When MgPd₅Al₂ in Pbam, #55 is calculated with r2SCAN meta-GGA, the DOS at EF is 0.22 per eV per atom.

When Sr₃InO in C2/m, #12 is calculated with r2SCAN+rVV10, the unscreened Drude ħω_p is 2.43 eV, the minimum unscreened plasma energy over polarizations is 1.64 eV, the lowest volume plasmon energy Ep is 6.01 eV, the plasmonic figure of merit −ε′/ε″ at 633 nm is 0.39, the solar absorptance of an opaque sample is 48 % and the VLT (10 nm film) is 58 %.

When KTlPu₂Br₈ in P2/m, #10 is calculated with r2SCAN+rVV10, the electron density-of-states effective mass is 19 m0, the conduction band effective density of states Nc at 300 K is 2.1e+21 cm^-3, the separation between the lowest conduction band and the next one of the same spin is 0.15 eV, the density of states effective mass of holes is 28 m0, the effective density of states in the valence band at 300 K is 3.8e+21 cm^-3 and the spacing between the uppermost valence band and the next one of like spin is 0.09 eV.

We ran r2SCAN+rVV10 on C₈H₁₂Ag₂N₄O₆S in C2/c, #15 and found that its shear modulus G is 10.1 GPa, its Young's modulus E is 27.3 GPa, its Poisson's ratio σ is 0.35, its mass density is 2.64 g/cm^3, its bulk modulus of elasticity is 25.0 GPa and its A^U is 5.6.

We ran r2SCAN meta-GGA on Sc4RhZn2Al in R-3m (remark: metallic, and in good metals electrons carry most of the heat) and found that its ratio of bulk modulus to shear modulus is 2.11, its longitudinal sound velocity is 5.54 km s⁻¹, its speed of sound (transverse waves) is 2.98 km s⁻¹, its average sound velocity is 3.33 km s⁻¹, its TD is 377 K and its theoretical minimum κL is 0.93 W/(m K).

When La₃Au₉Ga₂ in Immm, #71 is calculated with r2SCAN meta-GGA, the plasma frequency ωp is 3.58 eV, the root mean square (RMS) electron velocity on the Fermi surface is 4.46 ×10⁵ m/s, the figure of merit ρ0λ is 18.8 ×10⁻¹⁶ Ω m², the ωp,min is 2.82 eV, the plasma frequency along the direction where it is highest is 4.28 eV and the ρλ along the most favorable axis is 14.1 ×10⁻¹⁶ Ω m².

We ran r2SCAN shifted to the HSE06 gap on Ca4BiO(PO4)3 in P21/m and found that its photon energy at which the direct absorption coefficient reaches 1 μm⁻¹ is 5.65 eV, its calculated absorption onset energy minus bandgap is 0.34 eV, its photon energy at which the direct absorption coefficient reaches 10 μm⁻¹ is 5.78 eV, its α_dir(589 nm) is 0.00 per μm and its ideal PCE at 0.5 μm absorber thickness (direct transitions only) is 0.0 %.

When Cs3BaGe2Cl9 in P-3m1 is calculated with r2SCAN+rVV10, the occupation n_4p per Ge atom is 1.5, the occupation n_3p per Cl atom is 5.6 and the Cl 3p-band center vs. VBM (occupied states) is -3.08 eV.

When Zr₃Co₂CuAl₃ in P6̄2m, #189 is calculated with r2SCAN meta-GGA, the mean Bader basin volume V_Bader of Zr is 14.5 Å3, the mean Bader basin volume V_Bader of Co is 20.0 Å3, the mean Bader basin volume V_Bader of Cu is 23.2 Å3 and the mean Bader basin volume V_Bader of Al is 12.6 Å3.

We ran r2SCAN meta-GGA on Hf₂TaIn in P4/mmm, #123 and found that its volume is 20.8 Å³/atom.

When CaAuF6 in P-1 is calculated with r2SCAN shifted to the HSE06 gap, the refractive index at 589 nm for light polarized almost perpendicular to the bc plane is 1.72, the refractive index at 589 nm for light polarized at 35° to b is 1.74 and the RI at 589 nm (50° from the c axis) is 3.01.

When Y4C2Bi in Cmcm is calculated with r2SCAN meta-GGA, the electric field gradient (EFG) Vzz at carbon nuclei is -0.46 ×10²¹ V/m², the EFG asymmetry (C) is 0.70, the electric field gradient (EFG) Vzz at bismuth nuclei is -16.2 ×10²¹ V/m², the EFG asymmetry (Bi) is 0.33, the magnitude of e²qQ/h at the Bi site is 165 MHz and the highest Bi NQR frequency is 27.2 MHz.